First-principles data

Task: estimate the transition-state theory on rev-vdW-DF2//r2SCAN+rVV10 result for the reaction Mo(CO)6 → Mo(CO)5* + CO* (dissociative adsorption) on Al(111) clean surface (surface supercell of 1.10 nm²) (remark: r2SCAN+rVV10 missed its lab check on barriers).
Answer: log10(rate/s⁻¹) per free site from the gas at 1 Torr, 100 °C -4.7, log10(rate/s⁻¹) per free site from the gas at 1 Torr, 200 °C -3.6, log10(rate/s⁻¹) per free site from the gas at 1 Torr, 300 °C -2.9, log10(rate/s⁻¹) per free site from the gas at 1 Torr, 400 °C -2.3, log₁₀ of the first-order rate constant for reaction from the adsorbed state, in s⁻¹, at 100 °C 3.3 and log₁₀ of the first-order rate constant for reaction from the adsorbed state, in s⁻¹, at 200 °C 5.1